MgI2 (No. 156), nanosheet, 2 layers
functional: GAM
electron affinity: 2.7 eV

InSb2Se(010) surface (No. 2), 14.0 Å film
functional: BLYP
electron affinity: 3.6 eV

Sb2SSe2 (R-3m), sheet, 2 layers
functional: r²SCAN+D4
electron affinity: 4.8 eV

ZrSe2Cl2, Cl-site F in a sheet, 8.33% F
functional: HISS
electron affinity: 4.0 eV

ScBr3, Br-site Se in a sheet, 16.7% Se
functional: PBEsol
remark: doubtful
electron affinity: 6.3 eV

CuMoO4-III(100) surface, 13.9 Å film
functional: TM
remark: not the ground state
electron affinity: 4.8 eV

ferropseudobrookite (FeTi2O5), (001)-oriented surface, 15.0 Å film
functional: HLE16
electron affinity: 5.5 eV

Cu2HgSiS3Se (Cm), (010) surface, 15.5 Å film
functional: r²SCAN+D3(BJ)
electron affinity: 4.7 eV